[HSE06] Si dangling bond (backed by three O) with added NH2 near the interface of SiO2 on Si(110), 4.3 Å into the a-SiO2 from interface 2 (remark: one site in one model; the site was built around H, so may be tight; a lower structure may be missing; not checked against measurements): energy released on binding a free NH2 radical (positive if bound), charge 0 throughout = 4.92 eV, binding energy of NH2 (positive for bound) referenced to the free NH2 radical, E_F at the valence-band maximum of Si = 4.08 eV, E_b (>0 bound, free NH2 radical reference) at midgap E_F of Si = 4.64 eV, NH2 binding energy vs. the free radical, positive when bound, E_F at the Si CBM = 4.92 eV
[HSE06] As dangling bond (backed by one Al, one Ga and one In) with added NH2 near the interface of Al2O3 on As-terminated In0.5Ga0.5As(001), interface 2: In0.5Ga0.5As(001)/Al2O3, lower In0.5Ga0.5As face, As termination, 0.8 Å into In0.5Ga0.5As (remark: one site in one model; the defect moves or rebonds away from this site; the site was built around H, so may be tight; a lower structure may be missing; the passivant also bonds to other atoms; not checked against measurements): NH2 removal energy to a free NH2 radical with E_F at the In0.5Ga0.5As valence-band maximum = 2.29 eV, energy to remove the bound NH2 as a free radical, with E_F at mid-gap of In0.5Ga0.5As = 2.55 eV